DFT results

CH2C(CH)OH adsorbed on the Ru(0001) surface
functional: rev-vdW-DF2
minimum bond length from adsorbed-species carbon to surface ruthenium: 2.06 Å
minimum bond length from adsorbed-species hydrogen to surface ruthenium: 1.97 Å
longest carbon-hydrogen bond length in the adsorbate: 1.15 Å
longest intra-adsorbate C-C bond length: 1.46 Å
adsorbate C–O bond length: 1.36 Å
adsorbate O–H bond length: 0.98 Å